First-principles data

Crystal, Symmetry, System, Method, Result
SrAl₂Ge₂, "P3̄m1, No. 164", -, DFT (PBE), mean atomic volume 23.7 Å^3/atom
MgCdSe₂, "P3m1, No. 156", -, HSE06@PBE, calculated direct band gap 2.136 eV
wurtzite ZnS, "P6₃mc, No. 186", under biaxial strain of -3% in the (0001) plane, Stillinger-Weber (force field), "E_strained − E_unstrained 17.61 meV/atom; average in-plane normal stress (+ tensile, − compressive) -5.861 GPa"
zinc-blende CdTe, "F4̄3m, No. 216", "ε_biax = +3% in the (001) plane, all other strains zero", DFT (LDA), "E_strained − E_unstrained 16.27 meV/atom; average in-plane normal stress (+ tensile, − compressive) 2.626 GPa"